Computed values

crystal, space group, system, theory, remark, result
layer of B adatoms on the (111) surface of Pt, -, 1.29 nm² cell, rev-vdW-DF2, the surface itself rearranges; lies above a mixture of thinner and denser layers in rev-vdW-DF2, "average formation energy per adsorbed species at 4.7 per square nanometre, relative to BH3 and H2 in the gas phase -1.76 eV"
organosilicate glass (SiCOH) with CH2 as a quarter of its bridges (modelled as Si32C16O48H32), -, "reaction Si-O + NH3 → Si-NH2 + H-O of one molecule with one Si-O bond, at one 1.64 Å bond picked as typical, with the attacked Si bonded to 2 O and 2 C, and the leaving O to 2 Si at an angle of 131° to the bond, in the product", r2SCAN+rVV10, the glass is a bond-switching model; other bonds change too, r(Si_attacked–O_leaving) 3.14 Å; d(Si–N) between the attacked atom and the N from the molecule 1.80 Å; r(N_mol···H_transferred) 3.30 Å; distance between the leaving-group oxygen and the transferring hydrogen 0.96 Å
the gas-phase dissociative electron attachment e⁻ + NbCl → Nb + Cl⁻, -, -, ωB97M-V//ωB97X-D3(BJ), not checked against measurements, thermodynamic threshold energy at 0 K 0.95 eV
clean CoSi2(111) surface with Si–Co–Si trilayer termination, -, "C atom (in C2H5; bonded to 2 H and C, and to Si of the surface) of reacted GaEt3 (split into C4H10Ga (on Co and Si) and C2H5 (on Si)), coverage 0.91 per nm²", PBEsol ΔSCF on r2SCAN+rVV10 geometries, "its lab check passed, but had no case like this; other products may be lower", C 1s XPS peak position on a Fermi-referenced binding-energy scale calibrated with one measured line 283.43 eV
polar o-Hf0.5Zr0.5O2 with 3.12% of the cations replaced by Sr and 1.56% of the O sites left vacant as compensation, -, "(111) film at -1% biaxial strain, one quasi-random Zr16Hf15SrO63 cell", LDA, not checked against measurements, unit-cell parameter a 5.184 Å; lattice parameter b 4.987 Å; c 5.020 Å
CH3CHC on Mo(321), -, -, rev-vdW-DF2, -, net Bader charge of the adsorbate -1.22 e; adsorption-induced work function shift Δφ for a surface area of 1.11 nm² per adsorbate -0.31 eV; highest-frequency harmonic mode of the adsorbate 3024 cm⁻¹
β-silicon nitride, -, "complex formed by an interstitial hydrogen atom and a titanium atom occupying a silicon lattice site, charge 0, spin 1/2, about Cs symmetry, nucleus: Si with 4 N at 1.67 to 1.78 Å, 2.81 Å from the atom with the most spin", DD-PBE0 on HSE06 geometries, -, spin density integrated over the atom's Voronoi cell 0.009 electrons
(001)-oriented TiO2/SnO2 superlattice in the rutile structure, -, "1 and 1 cation planes in turn, stress-free, space group Cmm2", DD-PBE0 on r2SCAN+rVV10 geometries, not checked against measurements, computed energy band gap 3.62 eV
"Cu (111), bare", -, "MoCl5 adsorbed on a full inhibitor layer of butylphosphonic acid (bound by BuPO3H2 → PC4H10O3* + ½ H2; 5.4 per nm²), 1.48 nm² cell", r2SCAN+rVV10, "the adsorbed precursor is ionized, so this holds only at about one per cell", "shortest chlorine–hydrogen distance, from the molecule to an inhibitor 2.63 Å; z(Mo, precursor) − z(top heavy atom, undisturbed layer) 2.6 Å; net molecular charge in the adsorbed state (Bader partitioning) -0.48 e"
bare (110)-oriented tungsten surface, -, "C atom (in CO; bonded to O, and to 2 W of the surface) of reacted CoCp(CO)2 (split into C6H5CoO (on W) and CO (on W)), coverage 0.88 per nm²", r2SCAN ΔSCF on r2SCAN+rVV10 geometries, "its lab check passed, but had no case like this; other products may be lower", C 1s XPS peak position on a Fermi-referenced binding-energy scale calibrated with one measured line 285.17 eV
amorphous InGaZnO4 of low density (4.75 g/cm³), -, "Ga atom (bonded to 4 O; 3.96 Å from the defect) at an O vacancy holding two H (charge +2; as one H on metal and a hydroxyl; the missing O was bonded to 2 In and 1 Zn; nearest metals In at 2.0 Å, Zn at 2.5 Å, Zn at 2.8 Å, Zn at 3.7 Å and Ga at 4.0 Å)", HSE06 on r2SCAN geometries, "such values missed their lab check; a learned potential made the glass; includes a lasting rearrangement of the glass; the sign means little, as η is near 1", ⁷¹Ga C_Q 22.7 MHz
CH3CCH2* → CH2CCH2* + H* on Al/Rh-terminated RhAl(110), -, -, optB88-vdW//rev-vdW-DF2, the same calculation in rev-vdW-DF2 missed its lab check, "forward barrier E_a,fwd, referenced to the adsorbed reactant 0.44 eV"
gaseous HfF2(NH3), -, name: amminedifluorohafnium, r2SCAN-D4//ωB97X-D3(BJ), not checked against measurements, vertical photodetachment energy of the anion (loosely associated fragments) 1.36 eV
amorphous oxide with a metal composition of In:Ga:Zn = 2:1:3, -, "Zn atom (bonded to 4 O; 3.36 Å from the defect) at interstitial H (charge -1; as H on metal; nearest metals In at 1.7 Å, Ga at 2.6 Å, Zn at 2.7 Å, Ga at 2.8 Å and Zn at 3.1 Å)", r²SCAN, "not checked against measurements; a learned potential made the glass; usually not the lowest form at this charge; includes a lasting rearrangement of the glass; without the cell's charged background, about 0.2 eV higher per unit of positive charge; with the core hole its sign may differ", "initial-state Zn 1s core-level shift (CLS) from the mean Zn binding energy in the defect-free film 0.15 eV; Zn 1s BE shift (initial state only, same atom, defective minus pristine) 0.03 eV"
Au2Be, No. 139, r2SCAN structure, LAK, -, ρ₀λ product along a (constant mean free path approximation) 8.70 ×10⁻¹⁶ Ω m²; ρ₀λ product along c (constant mean free path approximation) 8.82 ×10⁻¹⁶ Ω m²; resistivity-mean free path product ρλ in the constant-λ approximation (from the orientationally averaged conductivity) 8.74 ×10⁻¹⁶ Ω m²
decomposition of adsorbed Ru(CH3CH(CH2)CH3)Cl(CO)3 to adsorbed Ru(CH3C(CH2)CH3)Cl(CO)3 and an adsorbed hydrogen atom on the aluminum-terminated (100) surface of RuAl, -, -, harmonic transition-state theory on optB88-vdW//rev-vdW-DF2, "the same calculation in rev-vdW-DF2 missed its lab check on barriers; the barrier may be too low, as DFT didn't follow the whole path; a much lower path may exist; no saddle was found on the path", "log10 of the forward rate coefficient in s⁻¹ at 200 °C 0.0; log10 of the forward rate coefficient in s⁻¹ at 300 °C 2.3; log10 of the forward rate coefficient in s⁻¹ at 400 °C 3.9; common logarithm of the rate constant of the back reaction in s⁻¹ per site, at 300 °C and unit coverages 4.1"